First-principles data

| Compound | Symmetry | Case | Theory | Remark | Result |
|---|---|---|---|---|---|
| Cd2Zn3Te5 | I-4m2 | - | DFT (r2SCAN) | - | formation energy -0.55 eV/atom |
| orthorhombic Ga5AlN6 | C222 | - | PET-OMat-S (machine-learned potential) | - | elastic Debye temperature 651.5 K |
| pyrite-type zinc dioxide | - | (110) plane strained biaxially by -0.5% | PET-OMat-S+D3(BJ) (machine-learned potential) | - | volume 9.9 Å³/atom |
| orthorhombic TiNb2Al9 | Fmmm | under an applied pressure of 2.5 GPa | DFT-PBEsol | without LO-TO splitting | highest zone-center phonon frequency 392 cm-1 |
| monoclinic Ag2B2TeS2Se | C2 | +3.6% (001) biaxial strain, out-of-plane dimension fixed | DFT-PBEsol | - | lowest optical phonon at the zone centre (negative if imaginary) 29.78 cm⁻¹; mean electronic relative permittivity 9.661; long-wavelength refractive index (mean over directions) 3.108 |
| trigonal Sc3Al2GaN6 | P3m1 | - | DFT-PBEsol | - | static dielectric constant 12.2 |
| orthorhombic CaCuZn | Imma | - | DFT-PBEsol | - | lowest optical phonon at the zone centre (negative if imaginary) 102.4 cm⁻¹; electron-phonon coupling constant λ 0.425; electrons' mean free path at 300 K 7.304 nm |
| tetragonal Cd4SSe2Te | I-42m | - | HISS+SOC | - | volume 29.0 Å³/atom |
| rhombohedral GaB4As3Sb2 | R3m | - | DFT (r2SCAN) | without LO-TO splitting | highest zone-center phonon frequency 682 cm-1 |
| trigonal Mg3HgSe2Te2 | P3m1 | - | hybrid DFT (HSE06) | - | volume 30.4 Å³/atom |
| V6Mo | R-3 | -1.5% biaxial strain in the (0001) plane | r2SCAN+rVV10 | - | density of states within about 0.2 eV of the Fermi level 1.383 states/eV per atom; energy relative to the unstrained cell 3.534 meV/atom; mean in-plane stress, positive in tension -2.308 GPa |
| YSc2InN4 | Pmm2 | - | vdW-DF-cx | - | calculated band gap 0.73 eV |
| cubic Ba2InBiO6 | Fm-3m | - | hybrid DFT (HSE06) | - | formation energy -1.96 eV/atom |
| MoZrSnSe6 | R3 | - | hybrid DFT (HSE06) | doubtful: the gap is so narrow that the bands may be inverted | mean electron effective mass 0.73 m_e |
| tetragonal Cr6MnCoSn4 | I4mm | - | N12 | doubtful | formation energy 0.13 eV/atom |
| CsScCdF6 | P312 | - | hybrid DFT (HSE06) | - | lowest optical phonon at the zone centre (negative if imaginary) 54.09 cm⁻¹ |
| orthorhombic MgPbAsP | I212121 | - | PET-OMat-S (machine-learned potential) | - | lowest optical phonon at the zone centre (negative if imaginary) 47.67 cm⁻¹ |
| rhombohedral SrPdBr6 | R-3 | - | DFT-PBEsol | - | lowest optical phonon at the zone centre (negative if imaginary) 47.96 cm⁻¹ |
| trigonal Na2Ta2SeS3 | P3m1 | - | r2SCAN+rVV10+SOC | - | mean electron effective mass 0.51 m_e |
| tetragonal MgIn2GeN4 | I-42m | (100) plane strained biaxially by -0.5% | PET-OMAD-S (machine-learned potential) | - | energy relative to the unstrained cell 0.381 meV/atom; mean in-plane stress, positive in tension -0.896 GPa |
| orthorhombic Ta2NbAsN2 | Amm2 | - | HSE12s | - | elastic Debye temperature 558.6 K |
| tetragonal TiGeO4 | I-4m2 | +2.4% (001) biaxial strain, out-of-plane dimension fixed | HSEsol | - | calculated band gap 3.92 eV |
| trigonal Pb2CdS2Se | P-3m1 | under an applied pressure of 3 GPa | DFT-PBEsol | - | lowest optical phonon at the zone centre (negative if imaginary) 55.97 cm⁻¹; mean lattice thermal conductivity at 300 K 1.556 W/(m K); lattice thermal conductivity across the c axis at 300 K 1.430 W/(m K); lattice thermal conductivity along the c axis at 300 K 1.808 W/(m K); mean lattice thermal conductivity at 300 K with a single isotope of each element 1.559 W/(m K) |
| FeAsSiO | P4mm | - | AM05 | not the ground state | net magnetic moment 0.00 μB/atom |
| rhombohedral CdAl4P4Te | R3m | - | hybrid DFT (HSE06) | - | formation energy -0.61 eV/atom |
| triclinic BaB2SiTe6 | P1 | - | PET-MAD-S 1.6 (machine-learned potential) | - | bulk modulus 29 GPa |
| tetragonal indium metal (In) | I4/mmm | +3% (100) biaxial strain, out-of-plane dimension fixed | DFT (r2SCAN) | - | mean distance to the nearest neighbour 3.214 Å; shortest distance from In to its first shell of neighbours 3.214 Å; longest distance from In to its first shell of neighbours 3.489 Å |
| monoclinic BaCaN4 | C2 | -3% (001) biaxial strain, out-of-plane dimension fixed | DFT (r2SCAN) | - | density of states within about 0.2 eV of the Fermi level 0.443 states/eV per atom; energy relative to the unstrained cell 13.03 meV/atom; mean in-plane stress, positive in tension -4.771 GPa |
| tetragonal Nb4TaMo3 | P4/mmm | - | AM05 | - | calculated band gap 0.00 eV |
| orthorhombic germanium ditelluride (GeTe2) | Fdd2 | (001) plane strained biaxially by +3% | DFT-PBEsol | - | calculated smallest direct gap 0.484 eV |
| Mg2YZn4 | I4/mmm | - | vdW-DF3-opt2 | - | formation energy -0.25 eV/atom |
| cubic Fr2AgAsCl6 | Fm-3m | +2.4% (001) biaxial strain, out-of-plane dimension fixed | DD-RSH-CAM | - | calculated band gap 3.13 eV |